LiF (Fm-3m, cubic), under (001)[110] shear, all other stress components relaxed by r²SCAN → strain perpendicular to the slip plane at a shear strain of 1.4% 0.0 %, strain perpendicular to the slip plane at a shear strain of 3.5% 0.1 %, strain perpendicular to the slip plane at a shear strain of 7% 0.4 %, strain perpendicular to the slip plane at a shear strain of 10.5% 1.0 %, strain perpendicular to the slip plane at a shear strain of 14% 1.8 %, strain perpendicular to the slip plane at a shear strain of 17.5% 3.0 %